{"compound": "zircon (ZrSiO4)", "system": "interstitial Cu atom", "method": "r2SCAN meta-GGA", "remark": "this charge state isn't settled", "Q_Bader(Cu), q = -2 [e]": -0.12, "Q_Bader(Cu), q = -3 [e]": -0.41}
{"compound": "InGaZnO4 with an amorphous structure", "system": "O atom (neighbours Zn at 1.92 Å (which has 4 O), In at 2.08 Å (5 O), In at 2.08 Å (5 O); 3.91 Å from the defect) at an O vacancy (charge 0; the missing O was bonded to 2 In and 2 Zn; nearest metals In at 1.4 Å, Zn at 1.8 Å, In at 2.4 Å, Zn at 2.8 Å and In at 3.8 Å)", "method": "r2SCAN ΔSCF", "remark": "not checked against measurements; a learned potential made the glass", "O 1s binding energy relative to the average for oxygen in the defect-free film [eV]": -0.65}
{"compound": "densified form of amorphous SiO2", "system": "one Xe atom", "method": "r2SCAN on r2SCAN+rVV10 geometries", "remark": "not checked against measurements; the glass is a bond-switching model", "E(host + gas) − E(host) − E(free gas) at the most stable site (median of 5 cells) [eV]": 1.14}
{"compound": "amorphous MoO3 with an OH density of 4.1 nm⁻², as a model of native Mo oxide", "system": "inhibitor layer of butanal (bound by butanal → C4H8O*), supercell area 1.46 nm², surface density 0.7 molecules per nm²", "method": "r2SCAN+rVV10", "remark": "one patch of a glass that a learned potential made; some protons have moved; this layer may not form", "HOMO level of the slab relative to vacuum [eV]": -7.79, "E_LUMO of the slab relative to E_vac [eV]": -5.54}
{"compound": "SiI4(ads) on bare α-phase Al2O3(0001)", "system": "0.73 intact molecules per nm²", "method": "r2SCAN+rVV10", "remark": "at best metastable, as a reacted form is lower in r2SCAN+rVV10", "adsorption-induced deformation energy of the surface [eV]": 0.14, "molecular deformation energy on adsorption [eV]": 0.05, "adsorbate-surface interaction energy relative to the deformed fragments [eV]": -1.25, "dispersion component of the adsorption energy from the nonlocal correlation functional [eV]": -0.51, "adsorption-induced change in zero-point energy [eV]": 0.01, "ω_max of the adsorbate (harmonic) [1/cm]": 400}
{"compound": "amorphous hydrogenated silicon-rich nitride (SiN:H) with 13 atomic percent hydrogen (simulation cell Si52N56H16)", "system": "reaction Si-Si + H2O → Si-OH + H-Si of one molecule with one Si-Si bond, at a 2.58 Å bond chosen as representative, where the Si under attack is bound to 3 N and 1 Si and the departing Si to 3 N and 1 Si, the latter's back bonds at 100°, 117° and 123° to the bond", "method": "PBE0-D3(BJ) on r2SCAN+rVV10 geometries", "remark": "not checked against measurements; the glass is a bond-switching model", "ΔE(free molecule + empty glass → pre-reaction complex) [eV]": 0.14}
{"compound": "2H-aluminium nitride", "system": "Se substitutional on N, defect charge -1, conc. 1E20 cm-3, w/o free-carrier scattering, directional avg.", "method": "PBEsol (partly with r2SCAN force constants) + T-matrix and Boltzmann transport", "remark": "the same calculation in r2SCAN missed its lab check on dopants that give free carriers; the defect's scattering is probably a little low", "decrease in the lattice contribution to the thermal conductivity at 300 K [%]": 67, "1/κ_defective − 1/κ_pristine at 300 K [m K/kW]": 6.5}
{"compound": "cassiterite (tin(IV) oxide)", "system": "N substitutional on O", "method": "r2SCAN with HSE06 band edges", "remark": "this method missed its lab check on levels", "zero-phonon line for hole capture in charge state -1 [eV]": 2.59, "Franck–Condon relaxation energy on hole trapping by the -1 charge state [eV]": 0.89, "mean phonon energy ħω for hole capture at q = -1 [meV]": 54, "lower bound on the Huang–Rhys factor S for hole capture in charge state -1": 16.6, "classical barrier for nonradiative hole capture in charge state -1 [eV]": 0.81, "full width at half maximum of the emission band at 300 K for hole capture at charge -1 [eV]": 0.58}
{"compound": "Ge-Ge bond-breaking step in germanium etching by aqueous F⁻ (cluster model GeH(GeH3)(OH)-GeH3)", "system": "3 additional explicit water molecules, 1 M etchant, direct pathway without adduct formation", "method": "ωB97M-V/SMD//B3LYP-D4", "remark": "this method missed its lab check; ωB97M-V's barriers for Ge and SiGe are far above those from measured etch rates", "Gibbs free energy barrier at 25 °C (largest rise from the reactants or any preceding minimum) [kJ mol⁻¹]": 126.4, "common logarithm of the transition-state theory (TST) rate per bond per second in 1 molar etchant at 25 °C": -9.3, "per-bond log_10(k_TST/L mol⁻¹ s⁻¹) at 25 °C in the dilute limit": -9.3}
{"compound": "CH3CH2CH3* → CH3CH2CH2* + H* on Rh(211)", "method": "optB88-vdW//rev-vdW-DF2", "remark": "the same calculation in rev-vdW-DF2 missed its lab check", "forward activation barrier from the adsorbed reactant [eV]": 0.49, "energy of the activated complex relative to the reactant in the gas phase [eV]": -0.06}
{"compound": "F on O's site in amorphous In-Zn oxide (In:Zn = 5:1)", "system": "charge +1, as a fluoride ion, with F bonded to In at 2.15 Å, In at 2.19 Å, In at 2.26 Å", "method": "r2SCAN meta-GGA", "remark": "a learned potential made the glass; a lower form of another sort isn't counted", "ω_max of the defect (harmonic, host fixed) [1/cm]": 433, "Bader effective charge of that F [e]": -0.79}
{"compound": "CH4 adsorbed on bare Mo(110)", "system": "coverage 0.89 per nm², intact", "method": "rev-vdW-DF2", "remark": "the same calculation in r2SCAN+rVV10 missed its lab check", "Ead (negative values indicate attraction to the surface) [eV]": -0.12}
{"compound": "BaAu5", "space_group": "P6/mmm, #191", "system": "r²SCAN geometry", "method": "r2SCAN with spin–orbit coupling + Boltzmann transport with a constant mean free path", "remark": "the same calculation in r2SCAN missed its lab check; so anisotropic that a polycrystal's value can lie far from the mean", "Hall carrier density at 295 K from the absolute value of the average Hall coefficient [×10²² cm⁻³]": 2.98, "Hall mobility per nanometre of carrier mean free path (T = 295 K) [cm²/Vs]": 1.39}
{"compound": "gaseous Zn(nBu)", "system": "name: butylzinc", "method": "binary-encounter-Bethe (BEB) theory on Hartree-Fock orbitals with an ωB97M-V threshold", "remark": "not checked against measurements", "σ_ion (total, electron impact, 8 eV) [Å²]": 0.236, "σ_ion (total, electron impact, 10 eV) [Å²]": 0.721, "σ_ion (total, electron impact, 12 eV) [Å²]": 1.30, "σ_ion (total, electron impact, 15 eV) [Å²]": 2.71, "σ_ion (total, electron impact, 20 eV) [Å²]": 5.69, "σ_ion (total, electron impact, 30 eV) [Å²]": 9.95}
{"compound": "Ruddlesden-Popper phase Sr2ZrO4", "system": "P42/ncm phase, (001) film, biaxial strain of +2%", "method": "DFT-LDA", "remark": "not checked against measurements", "calculated energy band gap [eV]": 3.1}
{"compound": "clean (0001) facet of Ru", "system": "full inhibitor layer of ethanol (bound by EtOH → C2H5O* + ½ H2), supercell area 1.57 nm², surface density 5.7 molecules per nm²", "method": "rev-vdW-DF2//r2SCAN+rVV10", "remark": "r2SCAN+rVV10 missed its lab check on layers' densities and losses", "mean reaction energy, ΔE_rxn, per molecule [eV]": -0.74, "ΔE_rxn for re-adsorbing the most weakly bound molecule [eV]": -0.47}